| Formula | Symmetry | Case | Method | Remark | Result |
|---|---|---|---|---|---|
| YInSe3 | #160 | - | HSE06 | - | high-frequency dielectric constant ε_∞ 6.35; refractive index (RI) 2.52; refractive index anisotropy (Δn) 0.041; R (below E_g) 0.186; electronic part of the polarisability (α_el) 22.0 Å³ per formula unit |
| AgBi3O2(PO4)2 | #1 | electrons | r2SCAN + spin-orbit coupling | - | S (900 K, doping 1e+18 cm⁻³) -728 μV/K; S (900 K, doping 1e+19 cm⁻³) -529 μV/K; S (900 K, doping 1e+20 cm⁻³) -332 μV/K; S (900 K, doping 1e+21 cm⁻³) -138 μV/K |
| LaScGe2O7 | #5 | - | r2SCAN | signs depend on the cell's orientation | piezoelectric charge coefficient d14 5.4 pC/N; piezoelectric charge coefficient d16 1.3 pC/N; piezoelectric charge coefficient d21 1.2 pC/N; piezoelectric charge coefficient d22 -4.1 pC/N; piezoelectric charge coefficient d23 -1.5 pC/N; piezoelectric charge coefficient d25 4.4 pC/N |
| K3Mn2Cl7 | #139 | - | r2SCAN+U+rVV10 | has imaginary modes; without LO-TO splitting | highest optical phonon frequency at Γ 269 1/cm |
| ZnMnF6 | #148 | at a temperature of 300 K | r2SCAN+U | - | third-order anharmonic force in classically sampled thermal configurations as a percent of the harmonic force 17; percentage contribution of four-phonon processes to the scattering of heat-carrying phonons 12; percentage of κ_lat carried by phonon coherences 6 |
| CaCu2Si2 | I4/mmm | - | r2SCAN | - | Δa/a (%) per 1% ΔV/V 0.37; percent c-axis strain at 1% volumetric strain 0.27 |
| HgTiO3 | #167 | - | r2SCAN | has imaginary modes | high-frequency dielectric constant ε_∞ 7.60; refractive index (RI) 2.76; refractive index anisotropy (Δn) 0.127; R (below E_g) 0.219; electronic part of the polarisability (α_el) 9.37 Å³ per formula unit; frequency of the highest polar LO mode 678 1/cm |
| Dy2Fe2Si2C | #12 | - | r2SCAN | - | rms vibrational amplitude of Dy in the a direction at 298 K 0.067 Å; rms displacement of Dy along the b axis at 298 K 0.066 Å; Dy c-axis RMS displacement at 298 K 0.065 Å; rms vibrational amplitude of Fe in the a direction at 298 K 0.062 Å; rms displacement of Fe along the b axis at 298 K 0.060 Å; Fe c-axis RMS displacement at 298 K 0.068 Å |
| CdIn4As4Se | #160 | at a temperature of 600 K | r2SCAN+rVV10 | - | third-order anharmonic force in classically sampled thermal configurations as a percent of the harmonic force 27; percentage contribution of four-phonon processes to the scattering of heat-carrying phonons 34; percentage of κ_lat carried by phonon coherences 4 |
| Li5TaO5 | #15 | at a temperature of 300 K | r2SCAN | - | median free path of the heat carriers 21 nm; median v_g (heat carriers) 3.2 km/s; τ_median of heat-conducting phonons 6.3 ps |
| LaGaTiO5 | C2/c | holes | HSE06 + spin-orbit coupling | - | S (900 K, doping 1e+18 cm⁻³) 821 μV/K; S (900 K, doping 1e+19 cm⁻³) 623 μV/K; S (900 K, doping 1e+20 cm⁻³) 424 μV/K; S (900 K, doping 1e+21 cm⁻³) 228 μV/K |
| Cu2InBS4 | I-4 | at 300 K | r2SCAN | - | phonon thermal conductivity 4.3 W/m·K; isotope-pure lattice thermal conductivity (LTC) 4.3 W/m·K; lattice contribution to the thermal conductivity with 100 nm grains 2.4 W/m·K; lattice thermal diffusivity 2.1 mm²/s; C_V/V 2.03 MJ/(m³ K); heat-capacity-weighted anharmonic phonon linewidth as a percentage of frequency 3.5 |